Computed values

LAK on r2SCAN geometries predicts that interstitial H (charge 0; as H on metal; nearest metals Zn at 1.7 Å, In at 2.6 Å, In at 2.8 Å, In at 3.0 Å and Ga at 3.2 Å) in amorphous InGaZnO4 of low density (4.75 g/cm³) (remark: not checked against measurements; a learned potential made the glass; the structure isn't a minimum in HSE06; this form is never the stable one in HSE06) has a square root of the second central moment of the full EPR spectrum due to In, Ga and H hyperfine interactions of 21.3 mT, a standard deviation of the complete electron paramagnetic resonance line shape from hyperfine coupling to all indium, gallium and hydrogen nuclei but the single largest contributor of 11.7 mT and a spin PR (fraction of the ~170-atom supercell) of 0.034.